First-principles data

Crystal; Symmetry; Method; ΔHf [eV/atom]
tetragonal Re₂Y₂Si₂B; I4/mmm; DFT (r2SCAN); -0.56